Task: estimate the DFT-r2SCAN result for an O atom (bonded to 1 In, 2 Ga and 1 Zn; to 1 In and 2 Ga without the defect; 3.03 Å from the defect) at an O vacancy (charge +2; the missing O was bonded to 1 In and 2 Ga; nearest metals In at 2.5 Å, Ga at 2.6 Å, Ga at 2.8 Å, Zn at 3.3 Å and Zn at 3.3 Å) in reduced-density amorphous InGaZnO4 (ρ = 4.75 g cm⁻³) (remark: not checked against measurements; a learned potential made the glass; without the cell's charged background, about 0.2 eV higher per unit of positive charge; with the core hole its sign may differ).
Answer: initial-state O 1s core-level binding energy shift relative to the O average in the defect-free film 0.92 eV and O 1s binding energy shift in the initial-state approximation, relative to the same atom without the defect 0.40 eV